Compound, Symmetry, System, Functional, Remark, Result
the gas-phase ligand exchange Ta(CH3)3Cl2 + Al(CH3)3 → Ta(CH3)4Cl + Al(CH3)2Cl, -, -, r2SCAN-D4//ωB97X-D3(BJ), not checked against measurements, enthalpy change from reactants to products at 298 K 26.1 kJ/mol
Al3Ru2, No. 139, O diffusing interstitially, r2SCAN+rVV10 on rescaled r2SCAN geometries, not checked against measurements, 3D migration energy barrier Em without zero-point correction 2.48 eV; migration energy Em for three-dimensional diffusion including r2SCAN ZPE 2.47 eV